Computed values

crystal & method & result \\
\hline
Zr$_{5}$Ge$_{3}$(10$\bar{1}$0) (P6$_{3}$/mcm) on cadmium germanium arsenide (110) (I$\bar{4}$2d) & r2SCAN+rVV10 & minimum interfacial distance 2.51 angstrom; interfacial dipole shift -0.853 eV \\
platinum digermanide (101) (Pnnm) on barium oxide (100) (Fm$\bar{3}$m) & r2SCAN+rVV10 & minimum interfacial distance 1.88 angstrom; interfacial dipole shift 2.63 eV \\
lead fluoride (110) (Fm$\bar{3}$m) on silica(10$\bar{1}$1) (P3$_{2}$21), coincidence cell 2 & r2SCAN+rVV10 & minimum interfacial distance 1.59 angstrom \\
vanadium(100) (Im$\bar{3}$m) on strontium oxide (100) (Fm$\bar{3}$m) & r2SCAN+rVV10 & minimum interfacial distance 1.96 angstrom; interfacial dipole shift 3.77 eV \\
lanthanum dihydride (110) (Fm$\bar{3}$m) on magnesium aluminate (110) (Fd$\bar{3}$m) & r2SCAN+rVV10 & minimum interfacial distance 1.74 angstrom; interfacial dipole shift -0.973 eV \\
Mn$_{2}$Au(103) (I4/mmm) on Ta$_{5}$B$_{6}$(010) (Cmmm) & r2SCAN+rVV10 & minimum interfacial distance 1.97 angstrom \\
titanium diantimonide (112) (I4/mcm) on zinc fluoride (101) (P4$_{2}$/mnm) & r2SCAN+rVV10 & minimum interfacial distance 1.95 angstrom; interfacial dipole shift -0.468 eV \\
copper germanium telluride (010) (Imm2) on magnesium oxide (100) (Fm$\bar{3}$m) & r2SCAN+rVV10 & minimum interfacial distance 3.02 angstrom; interfacial dipole shift 0.514 eV \\